Calculated properties

La3RhC4 (Immm) by r2SCAN+rVV10 => net magnetic moment μ 0.00 μB/atom
BSb (F-43m, #216), H interstitial defect (Hᵢ) by r2SCAN+rVV10, against HSE06's band edges => donor level below the CBM 0.80 eV, defect acceptor level above the valence band edge 0.62 eV, depth of the defect's deepest level from the nearer band edge 0.61 eV, H⁺ interstitial formation energy at the valence band edge 2.03 eV
Li₂BaSrSb₂ (01-11) surface (P-3m1, #164) by r2SCAN => surface energy 0.59 J/m^2
La₂₃GdCu₇AuO₄₈ (P1, #1) by r2SCAN+U (remark: the magnetic order is undecided) => maximum local magnetic moment 6.83 Bohr magnetons, magnetization 0.07 T, lowest energy among non-FM spin configurations, referenced to FM 0.0 meV per magnetic atom
Ca₂TaSbO₇ (Imma, #74) by HSE06 => computed lowest direct bandgap 5.24 eV
ScGaO₃ (11-20) surface (P6₃cm, #185) by HSE06, as a correction to r2SCAN => electron affinity χ calculated with HSE06 2.45 eV, IP (HSE06) 7.44 eV
RuOsTe₄ (P2₁2₁2, #18) by r2SCAN+rVV10 => net magnetic moment μ 0.00 μB/atom
Mg₃₁BeSe₃₂ (P-43m, #215) by HSEsol => net magnetic moment μ 0.00 μB/atom
Hf₃N₄ (P6₃/m, #176) by r2SCAN => density 9.65 g/cm^3, energy relative to competing phases 121 meV per atom, cohesive energy 7.22 eV per atom; vs measured: Hf3N4 (cubic (c-Hf3N4), I-43d): density 13.06 g/cm³
Na₂Lu₄Si₈PN₁₇ (Cm, #8) by r2SCAN => enthalpy of formation -1.39 eV per atom
Bi2Ti5Sn17O48 (C2) by r2SCANh => computed band gap with SOC 1.88 eV, energy relative to competing phases 51 meV per atom
Ti₃VIr₂O (Fd-3m, #227) by PBEsol => bulk modulus K 243 GPa
Rh₆ZnAl₅ (Immm, #71) by r2SCAN => enthalpy of formation -1.09 eV per atom
GdIn₁₇Se₉S₉ (P3m1, #156) by r2SCAN+rVV10 (remark: the magnetic order is undecided) => maximum local magnetic moment 6.96 Bohr magnetons, magnetization 0.07 T, lowest energy among non-FM spin configurations, referenced to FM 0.0 meV per magnetic atom
RhTi₄Te₁₀ (C2/m, #12) by r2SCAN+rVV10 => rigidity modulus 17 GPa, Young's modulus of elasticity 44 GPa
Nb₂Ni₅Cu (P4/mmm, #123) by r2SCAN => volume per atom 12.2 Å^3/atom
Ba₅ScNb₁₅O₂₃F₂ (I4mm, #107) by r2SCAN => enthalpy of formation -2.75 eV per atom
Ba₈Ta₁₄WTcO₄₈ (C2, #5) by r2SCAN => density 6.91 g/cm^3, energy relative to competing phases 28 meV per atom, cohesive energy 7.02 eV per atom
Mg₄ZnO₅ (Cmcm, #63) by r2SCAN => net magnetic moment μ 0.00 μB/atom
K₂PtP₂ (Cmcm, #63) by r2SCAN+rVV10 => rigidity modulus 14 GPa, Young's modulus of elasticity 36 GPa
NaLiWO4 (P4122) by r2SCAN => density 5.45 g/cm^3, energy relative to competing phases 22 meV per atom, cohesive energy 5.50 eV per atom
Sr2HfTiO6 (P21/c) by r2SCAN => volume per atom 12.8 Å^3/atom
AgMgBeAlTe4 (Pc), face: (0 1 0) by a search for surface states (r2SCAN+rVV10) => computed portion of the bandgap spanned by surface states 0.20 eV, computed energy by which filled surface states extend into the bandgap 0.20 eV, computed intrusion of empty surface bands into the bulk gap 0.00 eV
NaAcOTe (P4/nmm, #129) by r2SCAN+rVV10 => net magnetic moment μ 0.00 μB/atom